Computed values

LiCdPTe₄ (space group I4̄, No. 82) by DFT (r2SCAN) (remark: without LO-TO splitting) => highest zone-center phonon frequency 353 cm-1